First-principles data

titanium disilicide (TiSi2) [Cmcm], free-standing 1.58 nm thick (010) film, atomic layers: 11, termination: Si on Ti (both faces), unrelaxed first interlayer spacing: 1.99 Å, temperature: 300 K, current direction: [001] / RPBE on rescaled r2SCAN geometries (remark: not checked against measurements) / G_ball/W (ΔEF = -0.2 eV): 12.9 G₀/nm / G_ball/W (ΔEF = -0.1 eV): 12.4 G₀/nm / G_ball/W (ΔEF = +0.1 eV): 9.84 G₀/nm / G_ball/W (ΔEF = +0.2 eV): 10.4 G₀/nm
ditantalum silicide (Ta2Si) [I4/mcm], free-standing 0.78 nm thick (101) film, atomic layers: 12, termination: Ta on Si (both faces), unrelaxed first interlayer spacing: 0.34 Å, temperature: 300 K, current direction: [010] / DFT-r2SCAN (remark: not checked against measurements) / G_ball/W: 3.72 G₀/nm / Sharvin conductance per unit area: 0.369 ×10¹⁵ S/m² / ratio of ballistic conductance per cross-sectional area to that of the bulk: 0.896 / conductivity relative to bulk at the same constant relaxation time: 0.527
OsAl [Pm-3m], free-standing 3.03 nm thick (111) film, 35-atomic-layer slab, Al termination on both surfaces, 300 K, current ∥ [1-21] / PBEsol on rescaled r2SCAN geometries (remark: not checked against measurements) / G_ball/W (ΔEF = -0.2 eV): 36.2 G₀/nm / G_ball/W (ΔEF = -0.1 eV): 36.1 G₀/nm / G_ball/W (ΔEF = +0.1 eV): 30.5 G₀/nm / G_ball/W (ΔEF = +0.2 eV): 29.8 G₀/nm
copper dialuminide (CuAl2) [I4/mcm], free-standing 1.12 nm thick (101) film, 18-atomic-layer slab, both surfaces Al-terminated, unrelaxed spacing of 0.34 Å to the subsurface Cu layer, ordered Cl adlayer (4.3 atoms/nm²) on the top surface, T = 300 K, transport along [010] / DFT-r2SCAN (remark: not checked against measurements) / G_ball/W: 6.77 G₀/nm / Sharvin conductance per unit area: 0.467 ×10¹⁵ S/m² / ratio of ballistic conductance per cross-sectional area to that of the bulk: 0.503 / conductivity relative to bulk at the same constant relaxation time: 0.295
Ru [P63/mmc], free-standing 1.17 nm thick (10-10) film, 10 atomic layers, both faces Ru-terminated and cut 0.78 Å above the next layer, with 8.7 Cl atoms/nm² adsorbed in an ordered layer on the top face, 300 K, current along [1-210] / PBEsol on rescaled r2SCAN geometries (remark: not checked against measurements; functionals differ widely on its moments; the adsorbed atoms are so close that they probably repel and overlap) / G_ball/W: 18.6 G₀/nm / Sharvin conductance per unit area: 1.24 ×10¹⁵ S/m² / ratio of ballistic conductance per cross-sectional area to that of the bulk: 0.840 / conductivity relative to bulk at the same constant relaxation time: 0.573 / relative contribution of the majority spin channel to the total ballistic conductance: 50 % / fraction of the adsorbate-free film's ballistic conductance along the same lattice direction: 0.883
molybdenum disilicide (MoSi2) [I4/mmm], free-standing 1.19 nm thick (101) film, 12-atomic-layer slab, both surfaces Si-terminated, unrelaxed spacing of 0.99 Å to the subsurface Mo layer, ordered O adlayer (7.4 atoms/nm²) on the top surface, T = 300 K, transport along [010] / DFT-r2SCAN (remark: not checked against measurements) / G_ball/W (ΔEF = -0.2 eV): 8.37 G₀/nm / G_ball/W (ΔEF = -0.1 eV): 8.33 G₀/nm / G_ball/W (ΔEF = +0.1 eV): 5.59 G₀/nm / G_ball/W (ΔEF = +0.2 eV): 5.56 G₀/nm
dimolybdenum nitride (Mo2N) [I41/amd], free-standing 0.21 nm thick (100) film, 1-atomic-layer slab, [010] transport direction, 300 K / DFT-r2SCAN (remark: not checked against measurements; magnetic here, unlike the bulk, perhaps spuriously) / G_ball/W: 2.77 G₀/nm / Sharvin conductance per unit area: 1.01 ×10¹⁵ S/m² / ratio of ballistic conductance per cross-sectional area to that of the bulk: 1.09 / conductivity relative to bulk at the same constant relaxation time: 1.11 / proportion of the ballistic conductance G_bal in the spin channel with the higher transmission: 50 %
Al3Hf [I4/mmm], free-standing 1.41 nm thick (112) film, D0₂₂ structure, 6 atomic layers, 300 K, current along [1-10] / RPBE on rescaled r2SCAN geometries (remark: not checked against measurements) / G_ball/W (ΔEF = -0.2 eV): 5.75 G₀/nm / G_ball/W (ΔEF = -0.1 eV): 5.47 G₀/nm / G_ball/W (ΔEF = +0.1 eV): 6.56 G₀/nm / G_ball/W (ΔEF = +0.2 eV): 5.65 G₀/nm
Pd2Al3 [P-3m1], free-standing 0.63 nm thick (11-20) film, 3-monolayer film, J ∥ [1-100], 300 K / PBEsol on rescaled r2SCAN geometries (remark: not checked against measurements) / G_ball/W: 5.66 G₀/nm / Sharvin conductance per unit area: 0.695 ×10¹⁵ S/m² / ratio of ballistic conductance per cross-sectional area to that of the bulk: 1.22 / conductivity relative to bulk at the same constant relaxation time: 0.831
cobalt (Co) [Fm-3m], free-standing 3 nm thick (111) film, 15-monolayer film, J ∥ [1-21], 300 K / r2SCAN on rescaled PBEsol geometries (remark: not checked against measurements) / G_ball/W: 42.2 G₀/nm / Sharvin conductance per unit area: 1.08 ×10¹⁵ S/m² / ratio of ballistic conductance per cross-sectional area to that of the bulk: 0.849 / conductivity relative to bulk at the same constant relaxation time: 0.854 / relative contribution of the majority spin channel to the total ballistic conductance: 49 %
Mo [Im-3m], free-standing 1.18 nm thick (111) film, 13 atomic layers, with 5.8 F atoms/nm² adsorbed in an ordered layer on the top face, 300 K, current along [10-1] / PBEsol on rescaled r2SCAN geometries (remark: not checked against measurements) / G_ball/W: 6.67 G₀/nm / Sharvin conductance per unit area: 0.440 ×10¹⁵ S/m² / ratio of ballistic conductance per cross-sectional area to that of the bulk: 0.356 / conductivity relative to bulk at the same constant relaxation time: 0.109 / fraction of the adsorbate-free film's ballistic conductance along the same lattice direction: 0.835
Os2Al3 [I4/mmm], free-standing 0.67 nm thick (101) film, 11 atomic layers, both faces Al-terminated and cut 0.59 Å above the next Al layer, 300 K, current along [010] / PBEsol on rescaled r2SCAN geometries (remark: not checked against measurements) / G_ball/W (ΔEF = -0.2 eV): 4.89 G₀/nm / G_ball/W (ΔEF = -0.1 eV): 6.25 G₀/nm / G_ball/W (ΔEF = +0.1 eV): 4.25 G₀/nm / G_ball/W (ΔEF = +0.2 eV): 4.02 G₀/nm
silver (Ag) [Fm-3m], free-standing 0.71 nm thick (111) film, slab of 3 atomic layers, ordered Cl adlayer (6.9 atoms/nm²) on the top surface, 300 K, transport along [10-1] / PBEsol on rescaled r2SCAN geometries (remark: not checked against measurements; the adsorbed atoms are so close that they probably repel and overlap) / G_ball/W (ΔEF = -0.2 eV): 6.13 G₀/nm / G_ball/W (ΔEF = -0.1 eV): 6.28 G₀/nm / G_ball/W (ΔEF = +0.1 eV): 5.45 G₀/nm / G_ball/W (ΔEF = +0.2 eV): 5.49 G₀/nm
tantalum disilicide (TaSi2) [P6222], free-standing 0.78 nm thick (10-11) film, 20 atomic layers, symmetric Si termination, as-cut d12 = 0.67 Å to the subsurface Si layer, T = 300 K, I ∥ [11-2-3] / PBEsol on rescaled r2SCAN geometries (remark: not checked against measurements) / G_ball/W: 1.97 G₀/nm / Sharvin conductance per unit area: 0.197 ×10¹⁵ S/m² / ratio of ballistic conductance per cross-sectional area to that of the bulk: 0.516 / conductivity relative to bulk at the same constant relaxation time: 0.173
tantalum nitride (TaN) [Fm-3m], free-standing 1.1 nm thick (100) film, 5-monolayer film, J ∥ [001], 300 K / DFT-r2SCAN (remark: not checked against measurements) / G_ball/W (ΔEF = -0.2 eV): 11.9 G₀/nm / G_ball/W (ΔEF = -0.1 eV): 13.1 G₀/nm / G_ball/W (ΔEF = +0.1 eV): 14.5 G₀/nm / G_ball/W (ΔEF = +0.2 eV): 14.5 G₀/nm
titanium (Ti) [P63/mmc], free-standing 0.46 nm thick (0001) film, 2-monolayer film, J ∥ [11-20], 300 K / RPBE on rescaled r2SCAN geometries (remark: not checked against measurements) / G_ball/W (ΔEF = -0.2 eV): 4.76 G₀/nm / G_ball/W (ΔEF = -0.1 eV): 4.28 G₀/nm / G_ball/W (ΔEF = +0.1 eV): 3.51 G₀/nm / G_ball/W (ΔEF = +0.2 eV): 4.94 G₀/nm
niobium phosphide (NbP) [I41md], free-standing 0.67 nm thick (100) film, slab of 4 atomic layers, ordered H adlayer (2.6 atoms/nm²) on the top surface, 300 K, transport along [010] / RPBE on rescaled r2SCAN geometries (remark: not checked against measurements) / G_ball/W: 3.44 G₀/nm / Sharvin conductance per unit area: 0.396 ×10¹⁵ S/m² / ratio of ballistic conductance per cross-sectional area to that of the bulk: 6.39 / conductivity relative to bulk at the same constant relaxation time: 3.09 / fraction of the adsorbate-free film's ballistic conductance along the same lattice direction: 0.842
Pt2Al3 [P-3m1], free-standing 0.42 nm thick (01-12) film, 6 atomic layers, 300 K, current along [2-1-10] / DFT-r2SCAN (remark: not checked against measurements) / G_ball/W: 4.26 G₀/nm / Sharvin conductance per unit area: 0.781 ×10¹⁵ S/m² / ratio of ballistic conductance per cross-sectional area to that of the bulk: 1.61 / conductivity relative to bulk at the same constant relaxation time: 1.17
ZrSi2 [Cmcm], free-standing 0.84 nm thick (110) film, 14 atomic layers, both faces Si-terminated and cut 0.37 Å above the next Si layer, 300 K, current along [001] / PBEsol on rescaled r2SCAN geometries (remark: not checked against measurements) / G_ball/W: 4.14 G₀/nm / Sharvin conductance per unit area: 0.387 ×10¹⁵ S/m² / ratio of ballistic conductance per cross-sectional area to that of the bulk: 1.02 / conductivity relative to bulk at the same constant relaxation time: 0.578
hafnium nitride (HfN) [Fm-3m], free-standing 0.68 nm thick (100) film, 3-monolayer film, J ∥ [011], 300 K / PBEsol on rescaled r2SCAN geometries (remark: not checked against measurements) / G_ball/W: 8.36 G₀/nm / Sharvin conductance per unit area: 0.962 ×10¹⁵ S/m² / ratio of ballistic conductance per cross-sectional area to that of the bulk: 0.822 / conductivity relative to bulk at the same constant relaxation time: 0.696
HfSi2 [Cmcm], free-standing 0.83 nm thick (110) film, 14 atomic layers, both faces Si-terminated and cut 0.38 Å above the next Si layer, 300 K, current along [1-10] / RPBE on rescaled r2SCAN geometries (remark: not checked against measurements) / G_ball/W (ΔEF = -0.2 eV): 4.18 G₀/nm / G_ball/W (ΔEF = -0.1 eV): 3.71 G₀/nm / G_ball/W (ΔEF = +0.1 eV): 2.16 G₀/nm / G_ball/W (ΔEF = +0.2 eV): 2.37 G₀/nm
niobium arsenide (NbAs) [I41md], free-standing 0.69 nm thick (100) film, slab of 4 atomic layers, ordered O adlayer (2.4 atoms/nm²) on the top surface, 300 K, transport along [010] / RPBE on rescaled r2SCAN geometries (remark: not checked against measurements; a slightly lower magnetic state may exist) / G_ball/W: 2.64 G₀/nm / Sharvin conductance per unit area: 0.292 ×10¹⁵ S/m² / ratio of ballistic conductance per cross-sectional area to that of the bulk: 5.47 / conductivity relative to bulk at the same constant relaxation time: 2.20
purple plague (AuAl2) [Fm-3m], free-standing 1.73 nm thick (111) film, atomic layers: 15, termination: Al on Au (both faces), unrelaxed first interlayer spacing: 0.87 Å, temperature: 300 K, current direction: [10-1] / PBEsol on rescaled r2SCAN geometries (remark: not checked against measurements) / G_ball/W: 13.7 G₀/nm / Sharvin conductance per unit area: 0.613 ×10¹⁵ S/m² / ratio of ballistic conductance per cross-sectional area to that of the bulk: 0.854 / conductivity relative to bulk at the same constant relaxation time: 0.694
ScAl [Pm-3m], free-standing 0.24 nm thick (110) film, 1-atomic-layer slab, [1-10] transport direction, 300 K / PBEsol on rescaled r2SCAN geometries (remark: not checked against measurements; the relaxation wasn't fully converged) / G_ball/W: 1.95 G₀/nm / Sharvin conductance per unit area: 0.637 ×10¹⁵ S/m² / ratio of ballistic conductance per cross-sectional area to that of the bulk: 1.67 / conductivity relative to bulk at the same constant relaxation time: 0.836 / relative contribution of the majority spin channel to the total ballistic conductance: 59 %
W2N [I41/amd], free-standing 0.39 nm thick (001) film, 6 atomic layers, both faces W-terminated and cut 0.14 Å above the next N layer, 300 K, current along the more conductive in-plane <100> axis / PBEsol on rescaled r2SCAN geometries (remark: not checked against measurements) / G_ball/W (ΔEF = -0.2 eV): 3.30 G₀/nm / G_ball/W (ΔEF = -0.1 eV): 3.50 G₀/nm / G_ball/W (ΔEF = +0.1 eV): 5.76 G₀/nm / G_ball/W (ΔEF = +0.2 eV): 6.06 G₀/nm
Ta2N [P-3m1], free-standing 0.98 nm thick (0001) film, 6 atomic layers, both faces Ta-terminated and cut 1.26 Å above the next N layer, 300 K, current along [1-100] / RPBE on rescaled r2SCAN geometries (remark: not checked against measurements) / G_ball/W: 7.39 G₀/nm / Sharvin conductance per unit area: 0.580 ×10¹⁵ S/m² / ratio of ballistic conductance per cross-sectional area to that of the bulk: 0.850 / conductivity relative to bulk at the same constant relaxation time: 0.707
ruthenium monosilicide (RuSi) [Pm-3m], free-standing 1.86 nm thick (110) film, 9-monolayer film, J ∥ [001], 300 K / DFT-r2SCAN (remark: not checked against measurements) / G_ball/W (ΔEF = -0.2 eV): 15.9 G₀/nm / G_ball/W (ΔEF = -0.1 eV): 16.1 G₀/nm / G_ball/W (ΔEF = +0.1 eV): 15.1 G₀/nm / G_ball/W (ΔEF = +0.2 eV): 14.0 G₀/nm
rhenium (Re) [P63/mmc], free-standing 1.05 nm thick (10-11) film, 10-atomic-layer slab, Re termination on both sides, each cut 0.35 Å above the adjacent layer, 300 K, current ∥ [11-2-3] / PBEsol on rescaled r2SCAN geometries (remark: not checked against measurements) / G_ball/W (ΔEF = -0.2 eV): 11.8 G₀/nm / G_ball/W (ΔEF = -0.1 eV): 10.7 G₀/nm / G_ball/W (ΔEF = +0.1 eV): 8.92 G₀/nm / G_ball/W (ΔEF = +0.2 eV): 11.3 G₀/nm
platinum dialuminide (PtAl2) [Fm-3m], free-standing 0.42 nm thick (110) film, 2-monolayer film, J ∥ [1-10], 300 K / PBEsol + non-self-consistent spin-orbit coupling on rescaled r2SCAN geometries (remark: not checked against measurements) / G_ball/W: 4.47 G₀/nm / Sharvin conductance per unit area: 0.832 ×10¹⁵ S/m² / ratio of ballistic conductance per cross-sectional area to that of the bulk: 0.971 / conductivity relative to bulk at the same constant relaxation time: 0.711
palladium monosilicide (PdSi) [Pnma], free-standing 0.84 nm thick (100) film, atomic layers: 12, termination: Si on Pd (both faces), unrelaxed first interlayer spacing: 0.97 Å, temperature: 300 K, current direction: [001] / DFT-r2SCAN (remark: not checked against measurements) / G_ball/W: 2.36 G₀/nm / Sharvin conductance per unit area: 0.218 ×10¹⁵ S/m² / ratio of ballistic conductance per cross-sectional area to that of the bulk: 0.478 / conductivity relative to bulk at the same constant relaxation time: 0.253
TaAs [I41md], free-standing 0.59 nm thick (001) film, 4 atomic layers, unlike faces with the top one Ta-terminated, with 8.4 O atoms/nm² adsorbed in an ordered layer on the top face, 300 K, current along the less conductive in-plane <100> axis / PBEsol + non-self-consistent spin-orbit coupling on rescaled r2SCAN geometries (remark: not checked against measurements) / G_ball/W (ΔEF = -0.2 eV): 3.37 G₀/nm / G_ball/W (ΔEF = -0.1 eV): 3.11 G₀/nm / G_ball/W (ΔEF = +0.1 eV): 3.04 G₀/nm / G_ball/W (ΔEF = +0.2 eV): 3.16 G₀/nm
titanium aluminide (TiAl) [P4/mmm], free-standing 1.27 nm thick (110) film, hkl of the four-atom cell, 9 atomic planes, Al/Al terminations, at 300 K, transport direction [001] / RPBE on rescaled r2SCAN geometries (remark: not checked against measurements; a lower magnetic state may have been missed) / G_ball/W (ΔEF = -0.2 eV): 9.54 G₀/nm / G_ball/W (ΔEF = -0.1 eV): 9.33 G₀/nm / G_ball/W (ΔEF = +0.1 eV): 8.53 G₀/nm / G_ball/W (ΔEF = +0.2 eV): 9.92 G₀/nm